DFT results

Ni₂MgLa₂ (No. 127), r2SCAN structure | r²SCAN + Boltzmann transport with a constant relaxation time (remark: this method missed its lab check on Hall coefficients for a constant mean free path) | ordinary Hall coefficient R0 at 295 K in a weak field parallel to a (negative for electron-like carriers): -1.04 ×10⁻¹⁰ m³/C | RH (ordinary, B → 0, B ∥ c, T = 295 K, negative if electron-like): -0.482 ×10⁻¹⁰ m³/C | directionally averaged low-field Hall coefficient R0 at T = 295 K: -0.852 ×10⁻¹⁰ m³/C
IrV₂B₂ (No. 58), r2SCAN structure, axes c < a < b | PBEsol + Boltzmann transport with a constant relaxation time (remark: the same calculation in r2SCAN missed its lab check on Hall coefficients for a constant mean free path; a component's sign depends on the scattering that is assumed; so anisotropic that a polycrystal's value can lie far from the mean) | ordinary Hall coefficient R0 at 295 K in a weak field parallel to a (negative for electron-like carriers): -2.30 ×10⁻¹⁰ m³/C | normal Hall coefficient at 295 K (low field along b, negative for n-type conduction): -0.504 ×10⁻¹⁰ m³/C | RH (ordinary, B → 0, B ∥ c, T = 295 K, negative if electron-like): -0.805 ×10⁻¹⁰ m³/C | directionally averaged low-field Hall coefficient R0 at T = 295 K: -1.20 ×10⁻¹⁰ m³/C
nickel nitride (Ni₃N) (No. 182), r2SCAN structure | HSE06 + Boltzmann transport with a constant relaxation time (remark: the same calculation in r2SCAN missed its lab check on Hall coefficients for a constant mean free path; so anisotropic that a polycrystal's value can lie far from the mean) | ordinary Hall coefficient R0 at 295 K in a weak field parallel to a (negative for electron-like carriers): 1.04 ×10⁻¹⁰ m³/C | RH (ordinary, B → 0, B ∥ c, T = 295 K, negative if electron-like): 5.00 ×10⁻¹⁰ m³/C | directionally averaged low-field Hall coefficient R0 at T = 295 K: 2.36 ×10⁻¹⁰ m³/C
Lu2Ni2In (Cmmm), r2SCAN structure, axes c < a < b | r²SCAN + Boltzmann transport with a constant mean free path (remark: this method missed its lab check; a component's sign depends on the scattering that is assumed; so anisotropic that a polycrystal's value can lie far from the mean) | ordinary Hall coefficient R0 at 295 K in a weak field parallel to a (negative for electron-like carriers): -4.01 ×10⁻¹⁰ m³/C | normal Hall coefficient at 295 K (low field along b, negative for n-type conduction): 0.441 ×10⁻¹⁰ m³/C | RH (ordinary, B → 0, B ∥ c, T = 295 K, negative if electron-like): 0.052 ×10⁻¹⁰ m³/C | directionally averaged low-field Hall coefficient R0 at T = 295 K: -1.17 ×10⁻¹⁰ m³/C
LaNiSi2 (Cmcm), r2SCAN structure, axes c < a < b | LAK + Boltzmann transport with a constant relaxation time (remark: the same calculation in r2SCAN missed its lab check on Hall coefficients for a constant mean free path; so anisotropic that a polycrystal's value can lie far from the mean) | ordinary Hall coefficient R0 at 295 K in a weak field parallel to a (negative for electron-like carriers): 3.01 ×10⁻¹⁰ m³/C | normal Hall coefficient at 295 K (low field along b, negative for n-type conduction): 0.479 ×10⁻¹⁰ m³/C | RH (ordinary, B → 0, B ∥ c, T = 295 K, negative if electron-like): 3.23 ×10⁻¹⁰ m³/C | directionally averaged low-field Hall coefficient R0 at T = 295 K: 2.24 ×10⁻¹⁰ m³/C
Sn₂Al₂Ba₃ (No. 71), r2SCAN structure, axes a < b < c | r²SCAN + Boltzmann transport with a constant mean free path (remark: this method missed its lab check; the mean Hall coefficient's sign depends on the scattering that is assumed; so anisotropic that a polycrystal's value can lie far from the mean) | ordinary Hall coefficient R0 at 295 K in a weak field parallel to a (negative for electron-like carriers): 11.8 ×10⁻¹⁰ m³/C | normal Hall coefficient at 295 K (low field along b, negative for n-type conduction): -35.2 ×10⁻¹⁰ m³/C | RH (ordinary, B → 0, B ∥ c, T = 295 K, negative if electron-like): -3.24 ×10⁻¹⁰ m³/C | directionally averaged low-field Hall coefficient R0 at T = 295 K: -8.87 ×10⁻¹⁰ m³/C
PdSr₂ (No. 62), r2SCAN structure, axes b < a < c | LAK + Boltzmann transport with a constant relaxation time (remark: the same calculation in r2SCAN missed its lab check on Hall coefficients for a constant mean free path) | ordinary Hall coefficient R0 at 295 K in a weak field parallel to a (negative for electron-like carriers): -1.74 ×10⁻¹⁰ m³/C | normal Hall coefficient at 295 K (low field along b, negative for n-type conduction): -4.59 ×10⁻¹⁰ m³/C | RH (ordinary, B → 0, B ∥ c, T = 295 K, negative if electron-like): -9.82 ×10⁻¹⁰ m³/C | directionally averaged low-field Hall coefficient R0 at T = 295 K: -5.38 ×10⁻¹⁰ m³/C
SrPdIn2 (Cmcm), r2SCAN structure, axes a < c < b | r²SCAN + Boltzmann transport with a constant mean free path (remark: this method missed its lab check; the bands' parts of the mean Hall coefficient nearly cancel, so unequal scattering could change even its sign) | ordinary Hall coefficient R0 at 295 K in a weak field parallel to a (negative for electron-like carriers): -2.49 ×10⁻¹⁰ m³/C | normal Hall coefficient at 295 K (low field along b, negative for n-type conduction): 5.00 ×10⁻¹⁰ m³/C | RH (ordinary, B → 0, B ∥ c, T = 295 K, negative if electron-like): 1.29 ×10⁻¹⁰ m³/C | directionally averaged low-field Hall coefficient R0 at T = 295 K: 1.26 ×10⁻¹⁰ m³/C
RhBaGe₃ (No. 107), r2SCAN structure | PBEsol + Boltzmann transport with a constant relaxation time (remark: the same calculation in r2SCAN missed its lab check on Hall coefficients for a constant mean free path; a component's sign depends on the scattering that is assumed) | ordinary Hall coefficient R0 at 295 K in a weak field parallel to a (negative for electron-like carriers): 2.17 ×10⁻¹⁰ m³/C | RH (ordinary, B → 0, B ∥ c, T = 295 K, negative if electron-like): 2.66 ×10⁻¹⁰ m³/C | directionally averaged low-field Hall coefficient R0 at T = 295 K: 2.33 ×10⁻¹⁰ m³/C
HfVSi (P4/nmm), r2SCAN structure | PBEsol + Boltzmann transport with a constant relaxation time (remark: the same calculation in r2SCAN missed its lab check on Hall coefficients for a constant mean free path; so anisotropic that a polycrystal's value can lie far from the mean) | ordinary Hall coefficient R0 at 295 K in a weak field parallel to a (negative for electron-like carriers): 3.71 ×10⁻¹⁰ m³/C | RH (ordinary, B → 0, B ∥ c, T = 295 K, negative if electron-like): 0.419 ×10⁻¹⁰ m³/C | directionally averaged low-field Hall coefficient R0 at T = 295 K: 2.61 ×10⁻¹⁰ m³/C
Zr2Ga3 (Fdd2), r2SCAN structure, axes c < a < b | PBEsol + Boltzmann transport with a constant mean free path (remark: the same calculation in r2SCAN missed its lab check) | ordinary Hall coefficient R0 at 295 K in a weak field parallel to a (negative for electron-like carriers): 3.94 ×10⁻¹⁰ m³/C | normal Hall coefficient at 295 K (low field along b, negative for n-type conduction): 1.32 ×10⁻¹⁰ m³/C | RH (ordinary, B → 0, B ∥ c, T = 295 K, negative if electron-like): 8.85 ×10⁻¹⁰ m³/C | directionally averaged low-field Hall coefficient R0 at T = 295 K: 4.70 ×10⁻¹⁰ m³/C
CoB (Pnma), r2SCAN structure, axes b < c < a | LAK + Boltzmann transport with a constant relaxation time (remark: the same calculation in r2SCAN missed its lab check on Hall coefficients for a constant mean free path; it has a gap, or nearly one, in some functional, so may be no metal) | ordinary Hall coefficient R0 at 295 K in a weak field parallel to a (negative for electron-like carriers): -52.1 ×10⁻¹⁰ m³/C | normal Hall coefficient at 295 K (low field along b, negative for n-type conduction): -60.8 ×10⁻¹⁰ m³/C | RH (ordinary, B → 0, B ∥ c, T = 295 K, negative if electron-like): 5.37 ×10⁻¹⁰ m³/C | directionally averaged low-field Hall coefficient R0 at T = 295 K: -35.8 ×10⁻¹⁰ m³/C
dibarium nitride (Ba₂N) (No. 166), r2SCAN structure | r²SCAN + Boltzmann transport with a constant mean free path (remark: this method missed its lab check; without dispersion, so weakly bound layers or chains may lie too far apart; so anisotropic that a polycrystal's value can lie far from the mean) | ordinary Hall coefficient R0 at 295 K in a weak field parallel to a (negative for electron-like carriers): -17.5 ×10⁻¹⁰ m³/C | RH (ordinary, B → 0, B ∥ c, T = 295 K, negative if electron-like): -3.11 ×10⁻¹⁰ m³/C | directionally averaged low-field Hall coefficient R0 at T = 295 K: -12.7 ×10⁻¹⁰ m³/C
In₃AgZr₅ (No. 193), r2SCAN structure | LAK + Boltzmann transport with a constant relaxation time (remark: the same calculation in r2SCAN missed its lab check on Hall coefficients for a constant mean free path; a component's sign depends on the scattering that is assumed; so anisotropic that a polycrystal's value can lie far from the mean) | ordinary Hall coefficient R0 at 295 K in a weak field parallel to a (negative for electron-like carriers): -1.24 ×10⁻¹⁰ m³/C | RH (ordinary, B → 0, B ∥ c, T = 295 K, negative if electron-like): 11.4 ×10⁻¹⁰ m³/C | directionally averaged low-field Hall coefficient R0 at T = 295 K: 2.97 ×10⁻¹⁰ m³/C
Ga₈Ag₃Y₃ (No. 71), r2SCAN structure, axes a < b < c | HSE06 + Boltzmann transport with a constant relaxation time (remark: the same calculation in r2SCAN missed its lab check on Hall coefficients for a constant mean free path) | ordinary Hall coefficient R0 at 295 K in a weak field parallel to a (negative for electron-like carriers): -14.3 ×10⁻¹⁰ m³/C | normal Hall coefficient at 295 K (low field along b, negative for n-type conduction): -5.86 ×10⁻¹⁰ m³/C | RH (ordinary, B → 0, B ∥ c, T = 295 K, negative if electron-like): -18.2 ×10⁻¹⁰ m³/C | directionally averaged low-field Hall coefficient R0 at T = 295 K: -12.8 ×10⁻¹⁰ m³/C
YNiGe (Pnma), r2SCAN structure, axes b < a < c | r²SCAN + Boltzmann transport with a constant relaxation time (remark: this method missed its lab check on Hall coefficients for a constant mean free path) | ordinary Hall coefficient R0 at 295 K in a weak field parallel to a (negative for electron-like carriers): 6.28 ×10⁻¹⁰ m³/C | normal Hall coefficient at 295 K (low field along b, negative for n-type conduction): 0.347 ×10⁻¹⁰ m³/C | RH (ordinary, B → 0, B ∥ c, T = 295 K, negative if electron-like): 3.55 ×10⁻¹⁰ m³/C | directionally averaged low-field Hall coefficient R0 at T = 295 K: 3.39 ×10⁻¹⁰ m³/C
InCu₂La₂ (No. 127), r2SCAN structure | PBEsol + Boltzmann transport with a constant relaxation time (remark: the same calculation in r2SCAN missed its lab check on Hall coefficients for a constant mean free path; the mean Hall coefficient's sign depends on the scattering that is assumed) | ordinary Hall coefficient R0 at 295 K in a weak field parallel to a (negative for electron-like carriers): -1.42 ×10⁻¹⁰ m³/C | RH (ordinary, B → 0, B ∥ c, T = 295 K, negative if electron-like): -0.231 ×10⁻¹⁰ m³/C | directionally averaged low-field Hall coefficient R0 at T = 295 K: -1.02 ×10⁻¹⁰ m³/C
Ni₂GeP (No. 57), r2SCAN structure, axes c < b < a | PBEsol + Boltzmann transport with a constant mean free path (remark: the same calculation in r2SCAN missed its lab check) | ordinary Hall coefficient R0 at 295 K in a weak field parallel to a (negative for electron-like carriers): 1.46 ×10⁻¹⁰ m³/C | normal Hall coefficient at 295 K (low field along b, negative for n-type conduction): 0.275 ×10⁻¹⁰ m³/C | RH (ordinary, B → 0, B ∥ c, T = 295 K, negative if electron-like): -1.24 ×10⁻¹⁰ m³/C | directionally averaged low-field Hall coefficient R0 at T = 295 K: 0.164 ×10⁻¹⁰ m³/C
Co₂CaSi₂ (No. 139), r2SCAN structure | r²SCAN + Boltzmann transport with a constant relaxation time (remark: this method missed its lab check on Hall coefficients for a constant mean free path) | ordinary Hall coefficient R0 at 295 K in a weak field parallel to a (negative for electron-like carriers): 2.96 ×10⁻¹⁰ m³/C | RH (ordinary, B → 0, B ∥ c, T = 295 K, negative if electron-like): -0.458 ×10⁻¹⁰ m³/C | directionally averaged low-field Hall coefficient R0 at T = 295 K: 1.82 ×10⁻¹⁰ m³/C
AlTi4N3 (P63/mmc), r2SCAN structure | PBEsol + Boltzmann transport with a constant mean free path (remark: the same calculation in r2SCAN missed its lab check; a component's sign depends on the scattering that is assumed) | ordinary Hall coefficient R0 at 295 K in a weak field parallel to a (negative for electron-like carriers): 5.56 ×10⁻¹⁰ m³/C | RH (ordinary, B → 0, B ∥ c, T = 295 K, negative if electron-like): -19.8 ×10⁻¹⁰ m³/C | directionally averaged low-field Hall coefficient R0 at T = 295 K: -2.90 ×10⁻¹⁰ m³/C
PdBe12 (I4/mmm), r2SCAN structure | LAK + Boltzmann transport with a constant relaxation time (remark: the same calculation in r2SCAN missed its lab check on Hall coefficients for a constant mean free path; a component's sign depends on the scattering that is assumed) | ordinary Hall coefficient R0 at 295 K in a weak field parallel to a (negative for electron-like carriers): 7.19 ×10⁻¹⁰ m³/C | RH (ordinary, B → 0, B ∥ c, T = 295 K, negative if electron-like): 2.82 ×10⁻¹⁰ m³/C | directionally averaged low-field Hall coefficient R0 at T = 295 K: 5.73 ×10⁻¹⁰ m³/C
AlAu₂Hf₃ (No. 227), r2SCAN structure | LAK + Boltzmann transport with a constant relaxation time (remark: the same calculation in r2SCAN missed its lab check on Hall coefficients for a constant mean free path) | initial slope dρ_H/dB of the ordinary Hall resistivity at 295 K (negative if electron-like): 1.43 ×10⁻¹⁰ m³/C
tungsten aluminum boride (WAlB) (No. 63), r2SCAN structure, axes c < a < b | PBEsol + Boltzmann transport with a constant mean free path (remark: the same calculation in r2SCAN missed its lab check; a component's sign depends on the scattering that is assumed; so anisotropic that a polycrystal's value can lie far from the mean) | ordinary Hall coefficient R0 at 295 K in a weak field parallel to a (negative for electron-like carriers): -11.3 ×10⁻¹⁰ m³/C | normal Hall coefficient at 295 K (low field along b, negative for n-type conduction): -5.71 ×10⁻¹⁰ m³/C | RH (ordinary, B → 0, B ∥ c, T = 295 K, negative if electron-like): -8.59 ×10⁻¹⁰ m³/C | directionally averaged low-field Hall coefficient R0 at T = 295 K: -8.53 ×10⁻¹⁰ m³/C
Al₂YGe₂ (No. 164), r2SCAN structure | r²SCAN + Boltzmann transport with a constant relaxation time (remark: this method missed its lab check on Hall coefficients for a constant mean free path; so anisotropic that a polycrystal's value can lie far from the mean) | ordinary Hall coefficient R0 at 295 K in a weak field parallel to a (negative for electron-like carriers): -3.85 ×10⁻¹⁰ m³/C | RH (ordinary, B → 0, B ∥ c, T = 295 K, negative if electron-like): -1.53 ×10⁻¹⁰ m³/C | directionally averaged low-field Hall coefficient R0 at T = 295 K: -3.08 ×10⁻¹⁰ m³/C